At the r²SCAN+U level, Zn3MnF8 in Cm shows an average atomic basin volume of zinc from Bader analysis of 9.1 Å³, an average atomic basin volume of manganese from Bader analysis of 10.6 Å³ and an average atomic basin volume of fluorine from Bader analysis of 14.9 Å³.

According to r2SCAN meta-GGA, Cu1 Ga3 Sc4 in R3̄m has an average atomic basin volume of scandium from Bader analysis of 12.0 Å³, an average atomic basin volume of copper from Bader analysis of 21.7 Å³ and an average atomic basin volume of gallium from Bader analysis of 25.5 Å³.

According to r²SCAN+U, B2 O6 Pu1 Sr1 in R3̄ has an average atomic basin volume of strontium from Bader analysis of 17.2 Å³, an average atomic basin volume of plutonium from Bader analysis of 16.2 Å³, an average atomic basin volume of boron from Bader analysis of 1.7 Å³ and an average atomic basin volume of oxygen from Bader analysis of 16.0 Å³.

According to r²SCAN+rVV10, I2 Sn1 Tb2 in R3̄m has an average atomic basin volume of terbium from Bader analysis of 19.1 Å³, an average atomic basin volume of tin from Bader analysis of 40.7 Å³ and an average atomic basin volume of iodine from Bader analysis of 47.9 Å³.